formula & system & method & remark & ε(+1/0) − E_VBM, Al0.25Ga0.75N [eV] & energy from the +1/0 defect transition level up to the Al0.25Ga0.75N CBM [eV] & thermodynamic charge-state transition energy (+1/0) measured from the valence band top of amorphous Al2O3 [eV] & conduction band minimum of amorphous Al2O3 minus the (+1/0) charge transition level [eV] \\
\hline
near-interface H_i at the Al0.25Ga0.75N(0001)/Al2O3 interface & 2.4 Å into the amorphous Al2O3 from interface 1, the Ga face, (0001), of Al0.25Ga0.75N against Al2O3, bonded to 1 O at charge +1, bonded to 3 Al at charge -1 & hybrid DFT (HSE06) & one site in one model; one charge is only metastable; its depth differs with its charge; this method missed its lab check & 4.74 & -1.02 & 5.16 & 0.28 \\